Calculated properties

Task: estimate the MACE-MPA-0 (machine-learned potential) result for 51R-silicon carbide (+0.75% uniaxial strain along [0001]).
Answer: E_strain 0.965 meV atom⁻¹ and tension-positive uniaxial stress 3.866 GPa

Q: What does PET-OMat-S+D3(BJ) (machine-learned potential) give for orthorhombic barium plumbate (-1% uniaxial strain along [100])?
A: The E_strain is 0.761 meV atom⁻¹ and the tension-positive uniaxial stress is -1.509 GPa.